When a P dopant on a Si site paired with a missing Si atom in 4H-silicon carbide (on the hexagonal site of Si and the quasi-cubic site of Si, net spin 3 μB at charge 0 and 2 μB at charge -1, in a metastable form at charge 0) is calculated with DD-r2SCAN, the mass-weighted displacement ΔQ between the charge states (0/-1) is 0.77 amu^½ Å and the largest displacement of an atom between the charge states (0/-1) is 0.09 Å.
We ran RPBE//rev-vdW-DF2 on cleavage of fluorine from surface-bound AlHF, with AlH and F both staying adsorbed, on NiAl(100) terminated by aluminum (remark: this method puts whole depositions too far uphill) and found that its reaction energy (each species adsorbed separately) is -0.32 eV.
We ran TASK on r2SCAN geometries on P63mc ZnO containing 1.2×10²¹ cm⁻³ of Bi_Zn substitutional defects (2.78% of Zn sites) (periodic array of neutral dopants, at the undoped r2SCAN lattice, no spin-orbit coupling) (remark: not checked against measurements) and found that its band velocity relative to the undoped band's (corrected for the array's band folding, at the Fermi surface) is 0.89, its spectral weight kept by the unfolded band (at the Fermi surface) is 82 %, its share of the band on Bi (at the Fermi surface) is 4.9 % and its share of the band on the replaced atom before doping (at the Fermi surface) is 1.2 %.
We ran PBEsol (partly with r2SCAN force constants) + T-matrix and Boltzmann transport on an As dopant on an In site in InP (indium phosphide) (charge +1, 1 unpaired electron, no free-carrier scattering, 1e20 defects/cm³) (remark: the same calculation in r2SCAN missed its lab check on dopants that give free carriers; the defect's scattering is probably a little low; leaves out scattering by the defect's spin or reorientation; from a small supercell, whose images affect the defect strongly) and found that its lattice thermal conductivity at 300 K (free paths limited by boundaries to 20 nm) is 3.45 W/(m K), its lattice thermal conductivity at 300 K (free paths limited by boundaries to 100 nm) is 6.82 W/(m K) and its lattice thermal conductivity at 300 K (free paths limited by boundaries to 1000 nm) is 11.8 W/(m K).
We ran r2SCAN on oxygen vacancy with incorporated selenium near the interface between amorphous SiO2 and the amorphous InGaZnO4 beneath it (0.8 Å into the amorphous InGaZnO4 from interface 1) (remark: one site in one model; the glass itself may hold the carrier; the same calculation in HSE06 missed its lab check) and found that its transition level above valence band of amorphous InGaZnO4 (+2/0) is 1.03 eV.
We ran r2SCAN+rVV10//rev-vdW-DF2 on the reaction HfH(cyclo[CCHCHCHCH])CpCl* → HfHCpCl* + cyclo[CCHCHCHCH]* on Hf/N-terminated HfN(100) (remark: the same calculation in rev-vdW-DF2 missed its lab check) and found that its activation barrier from the adsorbed reactant is 1.53 eV.
When MoCl5 adsorbed on the clean m-HfO2(001) surface (coverage 0.95 per nm², intact) is calculated with HSE06-D3//r2SCAN+rVV10 (remark: not checked against measurements; the surface is metastable, as it has a lower form), the adsorption energy (negative if bound) is -3.98 eV.
We ran harmonic transition-state theory on optB88-vdW//rev-vdW-DF2 on the reaction AlH(CH3)2* → AlH(CH3)* + CH3* on Al-terminated Al3Ti(110) precovered with 10.0 Cl per nm² (1.4 nm² cell) (remark: the same calculation in rev-vdW-DF2 missed its lab check on clean surfaces' barriers; the surface itself rearranges; an adsorbed state may be short-lived; the layer has a lower arrangement that the search missed; may include a further rebuilding of the surface; only an estimate, as no saddle converged) and found that its log10 of the forward rate constant in s⁻¹ (200 °C) is -0.9, its log10 of the forward rate constant in s⁻¹ (300 °C) is 1.2 and its log10 of the forward rate constant in s⁻¹ (400 °C) is 2.6.
When a Re dopant on an Al site in monoclinic ordered Ga0.125Al0.875N (Cm) (an ordered alloy, on the 4b site with 4 N neighbours at a mean 1.89 Å) is calculated with DD-RSH-CAM, the highest stable charge is 4 e.
When a C atom (bonded to 1 F at 1.39 Å and 3 C at 1.55 to 1.64 Å; bonded to the added F; 1.0 Å into the 4H-SiC from the interface at the Si face (0001) of 4H-SiC) at a regular C-C bond with added 2 F (charge 0; 0.4 Å into the 4H-SiC from the interface at the Si face (0001) of 4H-SiC) in a stack of SiO2 on 4H-SiC(0001) and (000-1) (model 4) is calculated with r2SCAN ΔSCF on HSE06 geometries (remark: atoms' shifts narrowly missed their lab check; one small model of the interface; a bond of the stack has broken; the named bond stays whole, and another breaks), the core-level C 1s binding-energy shift (relative to the mean line inside the 4H-SiC without the defect) is 4.61 eV.
We ran r2SCAN+rVV10 on rev-vdW-DF2 geometries on an ordered monolayer of the phosphonic acid C2H7O3P (R-PO(OH)2 → RPO3H* + ½ H2, R = ethyl) on unmodified gold (111) (4.58 molecules per nm², 1 per cell) (remark: not checked against measurements; without the herringbone reconstruction) and found that its reaction energy per molecule (from the uncoated surface and the gas, negative if favourable) is -0.69 eV and its work function of the uncoated surface is 5.25 eV.
We ran r2SCAN on HSE06 geometries on an Al dopant on an In site paired with a Mg dopant on an In site in bixbyite indium oxide (Ia-3) (charge 0, spin 1/2, on the In site with 6 O at a mean 2.18 Å and the In site with 6 O at a mean 2.19 Å, about C1 symmetry, nucleus: O with 1 Al at 1.93 Å, 2 In at 2.25 to 2.26 Å and 1 Mg at 2.28 Å, 2.54 Å from the atom with the most spin) (remark: a lower, rearranged state exists; in a test radical the isotropic part was over 25% off the all-electron value) and found that its isotropic ¹⁷O hyperfine coupling a is -30.1 MHz and its axial ¹⁷O hyperfine coupling b (A∥ = a + 2b) is -28.5 MHz.
When interstitial H in amorphous In-Si-Zn oxide (In:Si:Zn = 3:1:2) is calculated with DD-PBE0 (remark: a learned potential made the glass; not checked against measurements; some of its traps are shallow in r2SCAN, and may ionise in a larger cell), the standard deviation over samples of the transition level (+1/-1, between each charge's most stable site) is 0.17 eV.
We ran a mean-field microkinetic model on rev-vdW-DF2 (worse than guessing on published processes) on thermal (plasma-free) ALD of Mo on Mo(111), MoO2Cl2 + SiH4 chemistry (doses: 10 Pa for 2 s then 100 Pa for 10 s, with 5 s purges) (remark: this model missed its lab check; some by-products' volatility is assumed; a real surface may go on oxidising; no growth of Mo, with solid SiO2 favoured; that may be false, as this functional puts deposition too far uphill; not yet steady) and found that its net Mo growth per cycle (300 °C) is 0.00 atoms/nm².
When Zn interstitial migration in GaAs (gallium arsenide) (path: the lowest for long-range travel, charge 0) is calculated with r2SCAN (remark: a rival form or path lies close; this method missed its lab check), the lowest principal value of the saddle's elastic dipole less the ground state's orientation average (positive if it expands the crystal) is -1.8 eV, the middle principal value of the saddle's elastic dipole less the ground state's orientation average (positive if it expands the crystal) is -0.6 eV and the highest principal value of the saddle's elastic dipole less the ground state's orientation average (positive if it expands the crystal) is 3.3 eV.
When the 11 non-hydroxyl O atoms (those within 4 Å of the defect) at interstitial H (charge -1; as a hydroxyl; nearest metals In at 2.4 Å, In at 2.5 Å, Zn at 2.6 Å, Zn at 2.8 Å and In at 3.0 Å) in amorphous In-Zn oxide (In:Zn = 1:3) is calculated with r2SCAN (remark: not checked against measurements; a learned potential made the glass; it may ionize in a larger cell; metals trap two of the electrons, and in HSE06 such forms are almost never as stable as charge +1; without the cell's charged background, about 0.2 eV higher per unit of positive charge), the mean initial-state O 1s binding-energy shift (relative to the same atoms without the defect) is -0.03 eV.
When a free-standing (001) slab of polar orthorhombic (Pca21) Hf0.5Zr0.5O2 with 6 cation layers (polar axis c, Hf and Zr in alternate planes, 1×2 cell, with 2 × (OH⁻ added on the positive face and H⁺ added on the negative face), doped with 2 Ga for Hf and 1 O vacancy per 53 Å² cell, dopants in the outermost cation layer at the polarization's positive face) is calculated with r2SCAN+rVV10 (remark: not checked against measurements), the mean change on doping in the bond vectors of cation layer 1 (counted from the polarization's positive face) is 0.48 Å, the mean change on doping in the bond vectors of cation layer 2 (counted from the polarization's positive face) is 0.14 Å, the mean change on doping in the bond vectors of cation layer 3 (counted from the polarization's positive face) is 0.06 Å, the mean change on doping in the bond vectors of cation layer 4 (counted from the polarization's positive face) is 0.02 Å, the mean change on doping in the bond vectors of cation layer 5 (counted from the polarization's positive face) is 0.01 Å and the mean change on doping in the bond vectors of cation layer 6 (counted from the polarization's positive face) is 0.00 Å.
We ran r2SCAN+rVV10 with HSE06 band edges on a Pt dopant on a Mg site in tetragonal ordered Mg0.5Zn0.5Se (P-4m2) (an ordered alloy, in the growth that favours it most, with chemical potentials relative to the elements of -0.2 eV for Pt and -2.38 eV for Mg) (remark: not checked against measurements) and found that its formation energy with Fermi level at valence band top (charge +2) is 1.05 eV, its formation energy with Fermi level at valence band top (charge +1) is 1.12 eV, its formation energy with Fermi level at valence band top (charge 0) is 2.09 eV, its formation energy with Fermi level at valence band top (charge -1) is 4.00 eV, its formation energy with Fermi level at valence band top (charge -2) is 6.63 eV and its formation energy with Fermi level in mid gap is 2.09 eV.
We ran r2SCAN+rVV10 on the band of the symmetric C-H stretch of CH3 bonded to Al (one mode per cell) at the reacting site after the step AlMe3 → AlMe2* + Me* on Rh(111) (clean) (1.0 nm² cell) (remark: the product may have lower forms) and found that its mean length of the stretching bonds is 1.095 Å and its Cartesian force constant between the bond's two atoms (along the bond) is 30.0 eV/Å².
When the band of the antisymmetric Ti-N stretch of N bonded to Hf and five Ti (one mode per cell) at the reacting site after the step HfCl4 → HfCl3* + Cl* on TiN(100), clean surface (1.2 nm² cell) is calculated with rev-vdW-DF2 (remark: such values missed their lab check in r2SCAN+rVV10; the product may have lower forms), the harmonic wavenumber is 483 cm-1.
We ran r2SCAN+rVV10 on single H atom on free-standing 1L h-BN with a 21.8° 5–7 tilt grain boundary and B–B bonds (the relaxed defect's two sides differ, and one is called the upper, at the transition state for passing through) and found that its harmonic wavenumber of the guest with the sheet held still (highest mode) is 2844 cm-1, its harmonic wavenumber of the guest with the sheet held still (2nd highest mode) is 2096 cm-1 and its harmonic wavenumber of the guest with the sheet held still (3rd highest mode, negative if imaginary) is -1146 cm-1.
When an F atom (bonded to 3 La of the surface; F-surface La 2.51 to 2.62 Å; one of 2 alike) of reacted hexafluorobutadiene (split into 3 × F (on La) and C4F3 (on La and O)) on clean h-La2O3(0001) surface (coverage 0.83 per nm²) is calculated with HSE06 ΔSCF on r2SCAN+rVV10 geometries (remark: not checked against measurements; other products may be lower; a little less sure, as it converged slowly), the core-level F 1s binding-energy shift (relative to F bonded to C in gaseous C4F6, a weighted mean over 6 such atoms) is -6.23 eV.
We ran ωB97M-V/C-PCM//B3LYP-D4 on the aqueous-phase reaction of HF plus H3O⁺ with the titanium silicate model cluster TiF3–OSi(OH)3 that breaks the Ti–O bond (3 further explicit waters, etchant at 1 mol/L, its parts already together, a path on which the metal first binds the new group) (remark: this method missed its lab check; the change with temperature is unreliable; the metal has fewer neighbors than in many solids, so may react far more easily than its film; the metal may hold too few waters; ωB97M-V's barriers on metals are below measured ones; forms with a further bridge, which can be much lower, were left out) and found that its log10 of the Eyring rate per bond in s⁻¹ (80 °C, 1 mol/L of preassociated etchant) is 7.0.
When Cl_i near the a-HfO2/a-InGaZn4O7 interface (3.2 Å into the amorphous InGaZn4O7 from interface 2, bonded to 3 Hf + 1 In + 1 Zn at charge +3, bonded to 2 Zn at charge -1) is calculated with TASK (remark: one site in one model; includes a wider rearrangement of the stack; involves a charge at which the stack's own anions bond to each other; not converged with the cell's size; its depth differs with its charge; the same calculation in HSE06 missed its lab check), the effective correlation energy U (charge +2) is 0.31 eV and the effective correlation energy U (charge +1) is 0.80 eV.
We ran r2SCAN+rVV10 on the etch step (*C)2(*CH)CH + NF2(g) → (*C)2(*CH)C• + NHF2(g) (NF2• taking H) on C(100)-(2×1):H diamond with one H per dimer C (1.01 nm² cell) (remark: this method missed its lab check on barriers; semilocal DFT tends to lower or remove radicals' barriers) and found that its activation barrier (from the adsorbed state) is 0.96 eV, its transition-state energy (relative to the separated reactants) is 0.82 eV and its overall barrier (largest rise from any state to a later one, desorption included) is 1.46 eV.
We ran r2SCAN-D4/SMD//B3LYP-D4 on OH⁻ attack, with N(CH3)4⁺ present, on the Si-O bond of the BSG cluster Si(OH)3-OB(OH)2 in water (3 further explicit waters, etchant at 1 mol/L, its parts already together, associative path) (remark: this method missed its lab check; the change with temperature is unreliable) and found that its log10 of the Eyring rate per bond in s⁻¹ (80 °C, 1 mol/L of preassociated etchant) is 4.7.
We ran HSE06 on Bi on Ge's site next to C on Ge's site in diamond-cubic Ge (Fd-3m) (in its lowest form at each charge) and found that its relaxation volume (charge -1, Fermi level at the valence band top) is -5.1 Å³, its relaxation volume (charge -1, Fermi level at the conduction band bottom) is -13.2 Å³, its slope of the formation energy with tensile biaxial strain in the (001) plane (charge -1, Fermi level at the valence band top) is 30 meV/%, its slope of the formation energy with tensile strain under uniaxial stress along [110] (charge -1, Fermi level at the valence band top, minimum over orientations) is -37 meV/% and its slope of the formation energy with tensile strain under uniaxial stress along [110] (charge -1, Fermi level at the valence band top, maximum over orientations) is 66 meV/%.
When the reaction N2H4* → NH2NH* + H* on Ru(10-15) precovered with 1.8 (Cp) per nm² (1.69 nm² cell) is calculated with RPBE//rev-vdW-DF2, the activation barrier from the adsorbed reactant is 0.65 eV and the reverse activation barrier from the separately adsorbed products is 1.32 eV.
We ran DD-r2SCAN + one-dimensional multiphonon theory with HSE06 coupling on N on O's site next to interstitial H in beta-Ga2O3 (C2/m) (on the O site with 3 Ga neighbours at a mean 1.87 Å, net spin 1 μB at charge +1 and 0 μB at charge 0, in a metastable form at charge +1) (remark: one charge is never the lowest (negative U); the host also self-traps holes; from an extrapolated curve; other routes probably dominate; such values missed their lab check badly, and real capture can be far faster) and found that its direct multiphonon capture cross-section at 300 K (hole capture at charge 0) is 6.3e-16 cm².
We ran harmonic transition-state theory on RPBE//rev-vdW-DF2 on cleavage of SiH3CH3* into SiH2CH3* + H* on a CoSi2(111) slab terminated by Si and pre-covered by 3.6 CO per nm² (1.12 nm² cell) (remark: any barrier to entering the layer is left out) and found that its log10 of the reaction probability per collision from the gas (300 °C, if the layer doesn't block it) is -10.5.
We ran PBE0-D3(BJ)//ωB97X-D3(BJ) on the gas-phase abstraction GeCl4 + GeH3 → GeCl3 + GeH3Cl and found that its reaction enthalpy at 298 K is -29.6 kJ/mol.
We ran optB86b-vdW on r2SCAN geometries on Mg migration by the vacancy mechanism in RuTi (Pm-3m) (on Ti's site, paired with a vacancy of Ti) (remark: not checked against measurements; an upper bound; activation energies built on it missed their lab check) and found that its migration barrier (in all three dimensions) is 2.57 eV and its top of the highest hop in which the guest moves (above the lowest guest-vacancy pair) is 2.06 eV.